DFT results

## pyrite-type PdAs₂
GGA-PBE results
remark: without LO-TO splitting
highest phonon wavenumber at q = 0 (without LO–TO splitting): 249 1/cm

## Sc₂InN₃ (space group P3̄m1, trigonal), (101̄0)-plane biaxial strain: +1%
r²SCAN results
remark: without LO-TO splitting
highest phonon wavenumber at q = 0 (without LO–TO splitting): 639 1/cm